Simulation summary

formula; space group; system; functional; remark; result
Sc(CH3NC(CH3)NCH2)(ads) on Al3Sc(111) (Al/Sc-terminated); -; -; rev-vdW-DF2; -; "q_Bader(ads) 0.05 e; ΔWF on adsorption, 1.16 nm² per adsorbate -1.28 eV; highest-frequency harmonic mode of the adsorbate 3051 cm⁻¹"
Ni substituting for Al at the Σ3 (112)[1-10] symmetric tilt grain boundary in CsCl-type RuAl; -; one solute atom per 0.87 nm²; DFT (r2SCAN); "not checked against measurements; a lower, rearranged form isn't counted; the host has moments that may be an artifact"; E_seg at the most stable segregation site, relative to a substitutional site in bulk RuAl (negative if bound) -0.23 eV
planar-constrained hexagonal h-GaN with 16.7% of the cations replaced by Gd; -; epitaxially strained to the (0001) plane of the wurtzite phase at +1% biaxial strain, single Ga40Gd8N48 SQS; r²SCAN+rVV10; -; "CN_eff(Ga) 3.2; mean bond length at Ga sites 1.887 Å; CN_eff(Gd) 4.2; mean bond length at Gd sites 2.232 Å; CN_eff(N) 2.9; mean bond length at N sites 1.901 Å"
ZnInGaO4 (indium gallium zinc oxide); R3m; P substitutional on Ga, ordered host, defect charge +2, carrier scattering of phonons omitted, direction-averaged; PBEsol (partly with r²SCAN force constants) + T-matrix and Boltzmann transport; "the same calculation in r2SCAN missed its lab check on dopants that give free carriers; the defect's scattering is probably a little low; the real, disordered material conducts heat much less well"; "phonon thermal conductivity at 300 K and a defect density of 1 × 10¹⁷ cm⁻³ 23.2 W m⁻¹ K⁻¹; κ_L at 300 K with 1 × 10¹⁸ defects/cm³ 23.2 W m⁻¹ K⁻¹; lattice heat conductivity for 1 × 10¹⁹ defects per cubic centimeter at 300 K 22.8 W m⁻¹ K⁻¹; lattice thermal conductivity at 300 K for a defect concentration of 1 × 10²⁰ cm⁻³ 20.1 W m⁻¹ K⁻¹; lattice thermal conductivity at 300 K for a defect concentration of 1 × 10²¹ cm⁻³ 12.7 W m⁻¹ K⁻¹"
[Sc(C2H6O7P2)(H2O)5]⁺ dissolved in water; -; "capped trigonal prismatic, singlet, ligand bound by 2 phosphoryl O, protonated at alcohol O and phosphoryl O ×2; ligand, in any protonation state: 1-hydroxyethane-1,1-diphosphonate"; B3LYP-D4/C-PCM with no outer waters; -; "shortest bond length from Sc to the ligand's phosphoryl O 2.039 Å; longest bond length from Sc to the ligand's phosphoryl O 2.113 Å; d_min(Sc–OH2) 2.203 Å; longest Sc–O(aqua) distance 2.275 Å"
germanium-I; -; substitutional Cr, total magnetic moment 2 μB for q = 0 and 3 μB for q = -1; DFT (r2SCAN); "may be a broken-symmetry spin state; the carrier changes its orbital on the way; from an extrapolated curve; such barriers missed their lab check, and real ones can be far lower"; "classical barrier to electron trapping by the defect in charge state 0, from configuration-coordinate curves 0.00 eV; classical h⁺ capture barrier (CCD curve crossing, q_initial = -1) 0.11 eV"
gaseous AuCl(CNMe); -; name: chloro(methyl isocyanide)gold; ωB97M-V//ωB97X-D3(BJ); -; "C 2p weight in the excess-electron MO of the relaxed anion 61 %; N 2p weight in the excess-electron MO of the relaxed anion 11 %; Au 6s weight in the excess-electron MO of the relaxed anion 8 %; C 2s weight in the excess-electron MO of the relaxed anion 4 %; Au 5d weight in the excess-electron MO of the relaxed anion 4 %; excess-electron orbital RMS radius (optimised anion) 2.0 Å"
4H-silicon carbide; -; pair made of an O substitutional on C and a missing C atom, 4H polytype, charge 0, on the C site with 4 Si at 1.89 Å and the C site with 4 Si at 1.88 to 1.90 Å, atom: Si with 2 C at 2.16 to 2.17 Å and 3 Si at 2.30 to 2.42 Å, 1.0 Å from the defect; HSE06 ΔSCF on r²SCAN geometries; "such values missed their lab check; the frozen core may make Si's shifts 10 to 20% too large"; "Si 2p BE shift referenced to the same crystallographic site in the pristine host -1.03 eV; Si 2p core-level binding energy shift relative to the average over Si sites in the perfect crystal -1.01 eV"
amorphous In-Zn-O with In:Zn = 5:1; -; "In atom (neighbours O at 2.10, 2.12, 2.19, 2.19 and 2.29 Å; nearest metal Zn at 3.01 Å; 3.67 Å from the defect) at an O vacancy (charge +1; the missing O was bonded to 4 In; nearest metals In at 1.9 Å, In at 2.1 Å, In at 2.4 Å, In at 2.9 Å and In at 3.7 Å)"; HSE06 on r²SCAN geometries; "not checked against measurements; a learned potential made the glass; it may ionize in a larger cell; this method's Ga and In couplings were 30 to 70% too small in two measured radicals; the isotropic part lacks core polarization; this form is never the stable one in HSE06"; "isotropic hyperfine interaction with the indium-115 nucleus 66.3 MHz; A_min(¹¹⁵In) (hyperfine principal value of smallest magnitude) 65.5 MHz; ¹¹⁵In hyperfine interaction along the principal axis of second-strongest coupling 65.5 MHz; largest-magnitude eigenvalue of the In-115 hyperfine matrix 67.8 MHz"
BaAl2Si2; Cmcm; r2SCAN-optimized geometry with lattice parameters a < c < b; hybrid DFT (HSE06); -; "resistivity–mean free path product for transport along a, constant-λ approximation 48.0 ×10⁻¹⁶ Ω m²; ρ₀λ product along b (constant mean free path approximation) 57.3 ×10⁻¹⁶ Ω m²; ρλ along the c axis at constant λ 101 ×10⁻¹⁶ Ω m²; ρλ product (constant mean free path, from the direction-averaged conductivity) 62.3 ×10⁻¹⁶ Ω m²"
Nb; Im-3m; free-standing 1.17 nm thick (110) film, 5 atomic layers, 300 K, current along [001]; PBEsol + non-self-consistent spin-orbit coupling on rescaled r²SCAN geometries; not checked against measurements; "ballistic electrical conductance per unit width with a rigid -0.2 eV shift of the Fermi level 28.1 G₀/nm; ballistic electrical conductance per unit width with a rigid -0.1 eV shift of the Fermi level 26.7 G₀/nm; ballistic electrical conductance per unit width with a rigid +0.1 eV shift of the Fermi level 24.4 G₀/nm; ballistic electrical conductance per unit width with a rigid +0.2 eV shift of the Fermi level 22.9 G₀/nm"
W(110)/a-Al2O3/W(110) (+6.2 O/nm²); -; model's 16 O atoms bonded to three W and one Al in the amorphous Al2O3 in a stack; PBEsol on r²SCAN geometries; "atoms' shifts narrowly missed their lab check; one small model of the interface; the stack has a lower, rebuilt form; the shift's zero is unsure by a few tenths of an eV"; "avg. initial-state O 1s BE shift vs. the mean BE in a-Al2O3, 3–5.5 Å from the metal 0.96 eV; minimum initial-state O 1s core-level shift relative to the mean line in amorphous Al2O3 3 to 5.5 Å from the metal 0.75 eV; highest oxygen 1s core-level binding-energy shift (initial state) from the average over the amorphous Al2O3 region 3 to 5.5 Å from the metal 1.20 eV"
W/C/W sandwich with bcc (110) leads and an C coverage of 7 atoms/nm²; -; stack given from the bottom upwards, close-packed rows aligned; DFT (r2SCAN); an idealized interface; Q_Bader/A of the C -11.7 e/nm²
aqueous GeF3-OGe(OH)3 + HF2⁻ reaction (Ge–O cleavage, GeO2 cluster model); -; microsolvated by 3 extra waters, 1 mol/L etchant, associative route, not the most favorable path found; ωB97M-V/SMD//B3LYP-D4; "this method missed its lab check; rough, as a constrained structure stands in for a saddle"; Δ‡G at 25 °C (greatest increase from the reactants or any preceding local minimum) 52.6 kJ/mol
amorphous In-Ga-Zn-O (In:Ga:Zn = 1:3:2); -; Ga atom (bonded to 4 O at 1.80 to 1.89 Å) (the highest in coupling of 4 such), pristine structure from quench run 4; LAK on r²SCAN geometries; "such values missed their lab check; a learned potential made the glass"; ⁷¹Ga quadrupolar coupling constant C_Q -12.1 MHz
the gas-phase dissociative electron attachment e⁻ + RuCp(SiH3)(CO) → RuCp(CO)⁻ + SiH3; -; -; ωB97M-V//ωB97X-D3(BJ); not checked against measurements; E_th (thermochemical, 0 K) 2.38 eV
amorphous In-Ga-Zn-O (In:Ga:Zn = 1:3:6); -; "Zn atom (bonded to 3 O; to 4 O without the defect; 2.38 Å from the defect) at an O vacancy holding one H (charge +1; as H on metal; the missing O was bonded to 1 Ga and 3 Zn; nearest metals Ga at 1.7 Å, Zn at 2.1 Å, Zn at 2.4 Å, Zn at 2.8 Å and Zn at 3.3 Å)"; DFT (r2SCAN); "such values missed their lab check; a learned potential made the glass"; "⁶⁷Zn NMR quadrupolar coupling parameter C_Q 56.2 MHz; asymmetry η_Q of the quadrupole coupling tensor 0.27"
Ir (iridium); Fm-3m; under uniaxial tension along [221], all other stress components relaxed; RPBE; "the same calculation in r2SCAN missed its lab check; in r2SCAN an instability sets in before the peak"; tensile σ_ideal (first true-stress peak) 31.2 GPa
single gas-phase pair of neutral F and Cd atoms; -; for the lowest-energy unrestricted determinant found; scalar-relativistic r²SCAN; -; "expectation value of the total spin-squared operator S² at r = 0.2 Å 0.76; expectation value of the total spin-squared operator S² at r = 0.25 Å 3.75; expectation value of the total spin-squared operator S² at r = 0.3 Å 3.75; expectation value of the total spin-squared operator S² at r = 0.35 Å 0.76; expectation value of the total spin-squared operator S² at r = 0.4 Å 0.76; expectation value of the total spin-squared operator S² at r = 0.45 Å 0.76"
H3O⁺-assisted aqueous reaction of HF with the low-k SiOCH model cluster Si(OH)3-CH3 that breaks the Si–C bond; -; 3 further explicit waters, etchant at 1 mol/L, its parts already together, an alternative to the lowest path found, dissociative path; ωB97M-V/SMD//B3LYP-D4; this method missed its lab check; Δ‡G at 25 °C (greatest increase from the reactants or any preceding local minimum) 167.2 kJ/mol
NH3 adsorbed on a free monolayer of h-BN; -; coverage 0.74 per nm², intact; RPA@PBEsol//r²SCAN+rVV10; not checked against measurements; adsorption energy, defined as E(adsorbate/surface) − E(surface) − E(free adsorbate) -0.10 eV
ferroelectric o-phase (Pca21) Hf0.5Zr0.5O2 (001) layer between two grounded Al (110) contacts; -; 8 cation planes thick, ordered alloy, fcc Al strained to fit the film, abrupt single-domain model, polarization counted from cubic fluorite, at the interface that the polarization points toward; r²SCAN+rVV10; "not checked against measurements; the electrode is strained by up to 6.9%; an electrode reconstructed"; "d_int (last cation plane of the film to first plane of the electrode) 2.15 Å; out-of-plane buckling of the electrode's atomic layer adjacent to the film 1.33 Å; Bader charge summed over the near half of the electrode, per interface area 2.76 e/nm²; mean Bader charge on the outermost oxygen atoms of the film -1.52 e; maximum height of the film's O atoms above its outermost cation plane 1.32 Å"
dissociative electron ionisation of an isolated CHClBr2 molecule into CHBr2⁺, atomic chlorine and 2 outgoing electrons; -; -; B2GP-PLYP-D3(BJ)//ωB97X-D3(BJ); this method's mean absolute error is over its lab check's limit; E_th (thermochemical, 0 K) 11.13 eV
Cu2O(100) slab with 5.6 bridge-bonded OH per nm² (native Cu oxide model); -; butanal adsorbed, in-plane cell area 1.43 nm²; rev-vdW-DF2//r²SCAN+rVV10; not checked against measurements; adsorption energy for molecular (undissociated) adsorption, negative if favorable -0.63 eV